Calculated properties

1. Li2S5Sr2Th (C2/m, No. 12): HSE06 theoretical E_g^dir 2.753 eV
2. N2SiZn (R-3m, No. 166), +1.5% uniaxial strain along [0001]: WC theoretical E_g^dir 2.786 eV